Within r²SCAN, In2Al2PAs3 (P3m1) (+2.4% biaxial strain in the (10-10) plane) (remark: without LO-TO splitting) is found to have a top optical phonon of 404 cm-1. Within r²SCAN, cristobalite-type AlPO4 (I-4, #82) (remark: without LO-TO splitting) is found to have a top optical phonon of 1124 cm-1.